Calculated properties

Calculations on the (110) surface of Ba3Bi2(PO4)4 [C2/c] (ending in O (out of 3 O) over 2 O (out of 3 O) and Ba) with DFT (r2SCAN) yield an outward relaxation of surface O atoms relative to the slab center of -0.13 angstrom.

With r2SCAN+rVV10, we obtain for the (011) surface of α-SnSe [Pnma] (ending in Sn over Se) a scalar surface stress ½ Tr f (positive if tensile) of 0.2 N/m.

With r2SCAN with HSE06 band edges, we obtain for Fe at the In position in monoclinic In3AlN4 [#8] (site at 0 0 0, multiplicity 2, Wyckoff letter a) an unpaired-spin count for q = +2 of 3, an unpaired-spin count for q = +1 of 4 and an unpaired-spin count for q = 0 of 5.

Calculations on the (Al_Mn + Mn_Al) defect complex in tetragonal Mn3CoAl4 [#123] (charge: 0) with DFT (r2SCAN) yield an E_f (close antisite pair) of 1.00 eV.

Calculations on the (10-13) surface of La2Fe2I [P63/mmc] (ending in LaFe over LaFe and I) with r2SCAN+rVV10 yield a scalar surface stress ½ Tr f (positive if tensile) of 0.4 N/m.

With r2SCAN+rVV10, we obtain for a chemically disordered alloy of Pb0.233Sc0.767Se [#44] (remark: The cell didn't keep the structure that is given, since its atoms moved up to 3.8 Å from their sites and it was strained by 18%, so its values are those of a distorted form) a cell volume per atom of 24.5 A^3/atom.

Calculations on tetragonal Hf2NbSi2 (100) [#127] (terminated by a half layer of Nb over Si) with DFT (r2SCAN) yield an outward relaxation of surface Nb atoms relative to the slab center of -0.19 angstrom.

Calculations on F on O's site next to Ti on Ga's site in β-Ga2O3 [C2/m] with DFT (r2SCAN) yield a double donor level (2+/+) above Ev of 2.36 eV.

With DFT (r2SCAN), we obtain for trigonal Sc3Mg2In (0001) [#164] (terminated by Sc over In and, on the other side, terminated by Mg over Sc) a γ_avg of 1.28 J m-2 and a mean direction-averaged surface stress (tensile positive) of 0.5 N/m.

With r2SCAN+rVV10, we obtain for the (001) surface of C12H24MgO2 [P-1] (ending in H over H, H2C, 3 H, C, H, H2C, H, C, H2C, C, O, MgO, HC, H2C2 and 2 H, from the bulk band edges) an IP of 4.02 eV.

With DFT (r2SCAN), we obtain for orthorhombic La3Ga2Sn3 (110) [#63] (terminated by Sn over La) a scalar surface stress ½ Tr f (positive if tensile) of 0.0 N/m.

With r2SCAN+U+rVV10, we obtain for the (10-10) surface of Ni(OH)2 [P-3m1] (ending in OH over Ni) a sphere-integrated magnetic moment of the topmost nickel atoms of 1.68 Bohr magnetons.

Calculations on Al at the Mg position in rhombohedral MgGeTe2 [#166] (growth conditions most conducive to defect formation) with r2SCAN+rVV10 with HSE06 band edges (remark: further charges may be stable) yield a formation energy for EF in the middle of the band gap of 0.51 eV.

Calculations on the (100) surface of YO(OH) [P21/m] (ending in H over 2 O) with DFT (r2SCAN) yield a lowest empty surface level below the bottom of the conduction band of 0.35 eV and a scalar surface stress ½ Tr f (positive if tensile) of 1.6 N/m.

With DFT (r2SCAN), we obtain for a neutral Fe vacancy in UFe2B6 [Immm] (Fe-rich) an energy of formation of 1.83 eV.

With DFT (r2SCAN), we obtain for a neutral O vacancy in BiScO3 [C2/c] (site 8f at 0.15 0.03 0.83, O-rich) an unrelaxed defect formation energy of 5.07 eV and a change in total magnetic moment of 0.0 Bohr magnetons.

With DFT (r2SCAN), we obtain for hexagonal Ta4GaC3 [#194] a ΔHf of -0.66 eV atom⁻¹.

With r2SCAN with HSE06 band edges, we obtain for the Se vacancy in tetragonal MgZn3Se4 [#121] an unpaired-spin count for q = +2 of 0.00, an unpaired-spin count for q = 0 of 0.00 and an unpaired-spin count for q = -1 of 1.

Calculations on orthorhombic SrCa3Sn2 (001) [#26] (terminated by Sr over Ca, from the bulk band edges) with hybrid DFT (HSE06) yield a conduction band minimum below the vacuum level of 1.62 eV.

With hybrid DFT (HSE06), we obtain for In at the Cd position adjacent to Na at the Cd position in CdTe a pair binding energy for In_Cd^{•} + Na_Cd′ ⇌ (In_Cd-Na_Cd)^{×} (energy cost of separating the pair) of 0.32 eV.

Calculations on the (111) surface of Cs3U2O6(PO4) [C2/c] (ending in Cs0.5O (out of CsO) over Cs, from the bulk band edges) with DFT (r2SCAN) yield a conduction band minimum below the vacuum level of 2.73 eV.

Calculations on tetragonal AuInSe2 (103) [#121] (terminated by Se over In, from the bulk band edges) with hybrid DFT (HSE06) yield a conduction band minimum below the vacuum level of 4.00 eV.

Calculations on Ti at the Ta position in rhombohedral Li2TaNbO6 [#146] with r2SCAN with HSE06 band edges (remark: further charges may be stable) yield an unpaired-spin count for q = +3 of 0.00, an unpaired-spin count for q = +2 of 1 and an unpaired-spin count for q = -1 of 0.00.

With r2SCAN with HSE06 band edges, we obtain for Sb at the W position in γ-WO3 (on the 4e position, fractional coordinates 0.03, 0.03, 0.28) an unpaired-spin count for q = +2 of 1, an unpaired-spin count for q = +1 of 0.00 and an unpaired-spin count for q = -1 of 0.00.

Calculations on orthorhombic Pd2S3 [#59] with r2SCAN+rVV10 yield an E_exf per unit area of 15.7 meV/Å^2, an energy of exfoliation of 52 meV atom⁻¹, an exfoliation energy E_exf referenced to a more stable stacking sequence of 18.8 meV/Å^2 and an ionization potential of the 2D sheet of 5.15 eV.

Calculations on Mn at the Li position in rhombohedral LiTbSe2 [#166] with r2SCAN with HSE06 band edges (remark: further charges may be stable) yield an unpaired-spin count for q = +1 of 5.

Calculations on F at the O position adjacent to the Hf vacancy in o-HfO2 [#29] with hybrid DFT (HSE06) (remark: F_O–v_Hf(+1) can rearrange into a lower defect; the host may rearrange around F_O–v_Hf(+1); F_O–v_Hf can rearrange into a lower defect; shallow levels aren't counted) yield a highest stable q of 1 e.

With DFT (r2SCAN), we obtain for the (11-22) surface of CaSiTeO6 [P312] (ending in O over O, from the bulk band edges) an IP of 8.08 eV.

With hybrid DFT (HSE06), we obtain for triclinic Sb8Se3S9 (001) [#2] (terminated by Se over S, 2 Sb, 2 S and 2 S, from the bulk band edges) a conduction band minimum below the vacuum level of 4.02 eV.

Calculations on Al on Si's site in Ca3Al2Si3O12 [Ia-3d] with DD-RSH-CAM (remark: further charges may be stable) yield an acceptor level (0/-) above Ev of 2.57 eV and an acceptor level (0/-) below Ec of 6.61 eV.

Calculations on interstitial O in La3SbO3 [C2/m] (in the growth that favours it most) with r2SCAN with HSE06 band edges (remark: further charges may be stable) yield a formation energy E_f of the defect with charge 0 for a Fermi level at the top of the valence band of 0.64 eV, a formation energy E_f of the defect with charge -1 for a Fermi level at the top of the valence band of 0.65 eV and a formation energy E_f of the defect with charge -2 for a Fermi level at the top of the valence band of 0.68 eV.

Calculations on a F antisite on the O site in monoclinic TmMoO4F [#12] (4i position, fractional coordinates 0.26, 0, 0.45) with r2SCAN with HSE06 band edges (remark: further charges may be stable; 4f levels left out) yield a donor level (+/0) above Ev of 3.85 eV and a donor level (+/0) below Ec of 1.36 eV.